Simulation summary

Formula; Symmetry; Functional; Elastic-constant Debye temperature T_D [K]
marcasite-type RuAs2; Pnnm, no. 58; r²SCAN; 486.6
orthorhombic Al2AsSb; Pmn21, no. 31; PET-OMat-S (machine-learned potential); 325.3